DFT (PBEsol) gives ScZr3Al2 [P-4m2] a formation energy of -0.21 eV per atom. r2SCAN meta-GGA gives MgSc4Zr [P4/mmm] a formation energy of 0.01 eV per atom. DFT-LDA gives BaTa₂As₂O₁₁ [#166] a formation energy of -2.55 eV per atom. HSE06 hybrid DFT gives Zr2VMo2 [R-3m] a formation energy of 0.16 eV per atom.